Calculated properties

Q: What does DD-PBE0 on HSE06 geometries give for the indium–vacancy complex (InGa–VGa) in β-Ga₂O₃ (C2/m) (charge -1, spin 1, on the Ga site with 4 O at a mean 1.84 Å and the Ga site with 6 O at a mean 2.00 Å, about Cs symmetry, nucleus: Ga with 6 O at 1.97 to 2.00 Å, part of the defect, 3.78 Å from the atom with the most spin)?
A: The ⁶⁹Ga quadrupolar coupling constant C_Q is 11.0 MHz and the N↑ − N↓ in the atom's Voronoi cell is -0.001 electrons.

Q: What does DD-PBE0 on HSE06 geometries give for the silicon–nitrogen complex (Si_Ga–Nᵢ) in α-GaN (charge +1, spin 1/2, about Cs symmetry, nucleus: Ga with 4 N at 1.96 Å, 2.9 Å from the atom with the most spin) (remark: the sign means little, as η is near 1)?
A: The ⁶⁹Ga quadrupolar coupling constant C_Q is 3.99 MHz.